When the CsCl-type NiAl Σ75 (3 -4 0)/(2 -11 10) asymmetric grain boundary (θ = 52.2°) with O solute atoms (lowest-energy structure located, 1.63 solutes per nm²) is calculated with RPBE (remark: not checked against measurements; the solute changed the boundary's structure; counted from an added atom in the bulk, though it's lower there on a host's site; a lower structure may exist; may depend on the cell's size), the segregation energy from an interstitial site in bulk NiAl (negative if bound) (mean per solute atom) is -2.45 eV.